First-principles data

We ran PBEsol ΔSCF on r2SCAN+rVV10 geometries on a surface Ta atom (bonded to 5 N, and to S of the adsorbate; 0.5 Å below the adsorbate-free surface's top heavy atom) beside reacted SOCl2 (split into OS (on Ta) and 2 × Cl (on Ta)) on bare, distorted (100) surface of cubic TaN (adsorbed at a surface density of 0.65 × 10¹⁴ per cm²) (remark: its lab check passed, but had no case like this; the thin slab distorts; the surface is metastable, as it has a lower form; the slab is probably too thin, so it may be 0.4 eV off; other products may be lower) and found that its ΔBE(Ta 4f7/2) vs. the substrate peak is -0.36 eV.